When thermal atomic layer deposition of Rh on Rh(111) from RhCl₃ and (CH₃)₃CNH₂, with RhCl₃ dosed first (doses: 10 Pa for 2 s then 100 Pa for 10 s, with 5 s purges) is calculated with a mean-field microkinetic model on optB88-vdW//rev-vdW-DF2 (worse than guessing on published processes) (remark: this model missed its lab check; unlimited, CVD-like growth from an endless supply of gas), the net growth per cycle of rhodium at a deposition temperature of 300 °C is 2.3 atoms/nm².